[DFT (r2SCAN)] Σ37 (750)[001] symmetric tilt grain boundary in bcc W (remark: not checked against measurements): work of separation into two free surfaces = 5.37 J/m²
[RPBE] C-decorated C54 TiSi2(001)/C54 TiSi2(001) interface (3.4 C atoms nm⁻²), stacking order from bottom to top, parallel close-packed directions, axes chosen so that a < b < c (remark: the same calculation in r2SCAN missed its lab check; an idealized interface): minimum work of separation = 2.41 J/m²
[RPBE] Σ3 (552)/(112) [1-10] asymmetric tilt GB in bcc Fe (remark: not checked against measurements): work of separation into two free surfaces = 3.34 J/m²
[hybrid DFT (HSE06)] the (101) twin boundary in monoclinic HfO2 (remark: not checked against measurements): work of separation into two free surfaces = 2.78 J/m²
[DFT-PBEsol] Σ5 (210)[001] symmetric tilt grain boundary in CsCl-type IrAl (remark: not checked against measurements): work of separation into two free surfaces = 3.73 J/m²
[DFT-PBEsol] Σ97 (5 5 12)[1-10] symmetric tilt grain boundary in bcc Ta (remark: not checked against measurements; may depend on the cell's size): work of separation into two free surfaces = 5.06 J/m²
[RPBE] Σ3 asymmetric tilt GB in fcc Cu, (77-5) plane of one grain facing (-1 -1 11) of the other, tilt axis [1-10] (remark: not checked against measurements; may depend on the cell's size): work of separation into two free surfaces = 1.99 J/m²
[RPBE] Σ15 (5-12)[11-2] symmetric tilt grain boundary in fcc Al (remark: not checked against measurements): work of separation into two free surfaces = 1.35 J/m²
[DFT-PBEsol] Σ29 [001](730) STGB in FCC Rh (remark: not checked against measurements): work of separation into two free surfaces = 4.29 J/m²
[RPBE] (11-22) twin boundary in MoP of WC structure type (remark: not checked against measurements): work of separation into two free surfaces = 2.75 J/m²
[DFT-PBEsol] Σ3 (112)/(112)[1-10] symmetric tilt GB of fcc Au (remark: not checked against measurements): work of separation into two free surfaces = 2.01 J/m²
[DFT (r2SCAN)] Σ29 (730)[001] symmetric tilt grain boundary in bcc Mo (remark: not checked against measurements): work of separation into two free surfaces = 4.50 J/m²
[hybrid DFT (HSE06)] (321) twin boundary in rutile TiO2 (remark: not checked against measurements; may depend on the cell's size; a lower structure may exist; the cut leaves faces that lie above the crystal's plain ones; the boundary is a wide layer): work of separation into two free surfaces = 1.45 J/m²
[DFT (r2SCAN)] Os (hcp) bicrystal with a (10-14) symmetric tilt boundary, rotation axis [1-210] (remark: not checked against measurements): work of separation into two free surfaces = 5.38 J/m²
[hybrid DFT (HSE06)] Σ21 (111) twist grain boundary in diamond-cubic Si (remark: not checked against measurements; the cut leaves faces that lie above the crystal's plain ones): work of separation into two free surfaces = 2.78 J/m²
[DFT (r2SCAN)] Σ19 (32-50)[0001] symmetric tilt grain boundary in hcp Hf (remark: not checked against measurements; the work of separation may be too high; may not be converged; may depend on the cell's size): work of separation into two free surfaces = 3.55 J/m²
[DFT-PBEsol] Σ5 (210)[001] STGB in fcc Ag (remark: not checked against measurements): work of separation into two free surfaces = 1.77 J/m²
[DFT (r2SCAN)] Σ31 (7-32)[11-2] symmetric tilt grain boundary in rock-salt TiN (remark: not checked against measurements): work of separation into two free surfaces = 2.60 J/m²
[DFT (r2SCAN)] Σ9 (771)/(-5-57)[1-10] asymmetric tilt grain boundary in diamond-cubic Ge (remark: not checked against measurements; a lower structure may exist; may not be converged): work of separation into two free surfaces = 2.00 J/m²
[DFT (r2SCAN)] L12-Al3Sc(111)/N (8.1 nm⁻²)/L12-Al3Sc(111) stack, layers listed bottom to top, parallel close-packed rows, the two electrodes aligned (remark: this method missed its lab check; an idealized interface; the parted faces rebuild; a lower structure may exist): minimum work of separation = 2.44 J/m²
[RPBE] Σ3 asymmetric tilt GB in fcc Ir, (22-1) plane of one grain facing (001) of the other, tilt axis [1-10] (remark: not checked against measurements): work of separation into two free surfaces = 3.75 J/m²
[DFT (r2SCAN)] symmetric (701)[010] tilt boundary of a β-Sn bicrystal (remark: not checked against measurements; r2SCAN puts another bulk phase lower; may depend on the cell's size; the boundary is a wide layer): work of separation into two free surfaces = 0.71 J/m²
[DFT-PBEsol] (312) twin boundary in NiSi of MnP structure type (remark: not checked against measurements; a lower structure may exist): work of separation into two free surfaces = 3.08 J/m²
[DFT-PBEsol] twin boundary on the (110) plane of β-Ga2O3 (remark: not checked against measurements; a lower structure may exist): work of separation into two free surfaces = 1.56 J/m²